Simulation summary

| Compound | Case | Functional | Remark | E(Ge at site) − E(Ge at mid-film), negative if favorable [eV per Ge] |
|---|---|---|---|---|
| slab model of the monoclinic Hf0.5Zr0.5O2 (001) surface (P21/c, free-standing, 6 cation layers) | Hf and Zr in alternate planes, 2×1 cell, bare, doped with 1 Ge for Hf per 53 Å² cell, dopants in the outermost cation layer at the face with the lower vacuum level before doping | one-shot HSE06 on r²SCAN+rVV10 orbitals and geometries | the same calculation in r2SCAN+rVV10 missed its lab check; includes a lasting rearrangement of the host | -1.226 |
| 6-cation-layer unsupported (101) slab of anatase TiO2 (space group I41/amd) | 2×1 cell, bare, 1 Ge_Ti per 39 Å² cell, dopants in the outermost cation layer | PBEsol on r²SCAN+rVV10 geometries | the same calculation in r2SCAN+rVV10 missed its lab check | 0.084 |
| a free-standing (001) film of 6 cation layers cut from antipolar orthorhombic (Pbca) ZrO2 | indexed on a 10.1 × 5.3 × 5.1 Å cell, bare, doped with 1 Ge for Zr per 53 Å² cell, dopants in the second cation layer | r²SCAN on r²SCAN+rVV10 geometries | the same calculation in r2SCAN+rVV10 missed its lab check | -0.743 |